Calculated properties

When a (110)-oriented surface of SrCa3Zn2 intermetallic (space group P4mm) (5.3 Å film) is calculated with r2SCAN, the work function is 2.7 eV.

We ran PBEsol on the (10-10) surface of Pd5Sn (space group R32) (6.9 Å film) and found that its work function is 4.8 eV.

When a (10-11) film of Cr2Pd2C (about 7 Å thick (on the ordered crystal's own axes), with Mn for the outermost Cr) is calculated with PBEsol (remark: doubtful), the work function is 4.6 eV.

When a (11-20)-oriented surface of AlB2-type ThSi2 (12.3 Å film) is calculated with GAM, the work function is 3.6 eV.

We ran rVV10 on a 2D slab of AsSeCl (space group P63mc) (3 layers) (remark: doubtful) and found that its work function is 7.1 eV.

We ran PBEsol on a (110)-oriented surface of CaMgYZn intermetallic (space group F-43m) (7.8 Å film) and found that its work function is 3.4 eV.

We ran HSE06 on the (010) surface of TiSi (space group Cmcm) (18.6 Å film) and found that its work function is 3.5 eV.

We ran r2SCAN on a (010)-oriented surface of Sc2Ru3Al intermetallic (space group Cmmm) (6.6 Å film) and found that its work function is 4.4 eV.

We ran WC on the (001) surface of FeZn2 (space group I41/amd) (21.8 Å film) and found that its work function is 3.9 eV.

When a (110)-oriented surface of HfZrBi intermetallic (space group I4mm) (10.6 Å film) is calculated with HSEsol+SOC, the work function is 3.8 eV.

When a (11-20)-oriented surface of titanium silver sulfide (Ti3AgS6) (space group R-3) (11.7 Å film) is calculated with LDA, the work function is 5.5 eV.

We ran LDA on a (001)-oriented surface of Mg2YNi intermetallic (space group Cmcm) (12.3 Å film) and found that its work function is 3.4 eV.